{"compound": "Nb2PtTe6", "space_group": "P-31m", "method": "vdW-DF-cx", "net magnetization [μB/atom]": 0.00}
{"compound": "Mg3O6W", "space_group": "R3", "method": "DFT-r2SCAN", "net magnetization [μB/atom]": 0.00}
{"compound": "ScFe3Co8Ga4", "space_group": "R-3m", "method": "DFT-r2SCAN", "net magnetization [μB/atom]": 0.99}
{"compound": "LiLa3Ge3", "space_group": "Cmcm", "method": "DFT-r2SCAN", "remark": "the magnetic order is undecided", "net magnetization [μB/atom]": 0.19}
{"compound": "CaLu2O4", "space_group": "Pnma", "method": "DFT-HSE06", "net magnetization [μB/atom]": 0.00}
{"compound": "PRbZn", "space_group": "P63/mmc", "method": "DFT-r2SCAN", "net magnetization [μB/atom]": 0.00}
{"compound": "Ag3PTe4", "space_group": "Pmn21", "method": "DFT-r2SCAN", "net magnetization [μB/atom]": 0.00}
{"compound": "AgBa15Sn8Te24", "space_group": "P1", "method": "HSEsol", "remark": "the magnetic order is undecided", "net magnetization [μB/atom]": 0.02}